Simulation summary

compound, space group, system, method, remark, log₁₀ c_v for 50% P trapping at 100 °C (c_v in vacancies per host atom), log₁₀ c_v for 50% P trapping at 400 °C (c_v in vacancies per host atom), log₁₀ c_v for 50% P trapping at 800 °C (c_v in vacancies per host atom)
orthorhombic ZrSi₂, "Cmcm, #63", "V_Si–P complex, most stable of the nonequivalent Si vacancy sites", r²SCAN, not checked against measurements, -52.8, -29.3, -18.3